First-principles data

Within HISS, Cr12Sn3Si in Fm-3 is found to have a N(E) within ~0.4 eV of EF of 0.601 states/eV per atom and a mixing energy relative to Cr3Si and Cr3Sn in the Pm-3n structure of 7.826 meV atom⁻¹.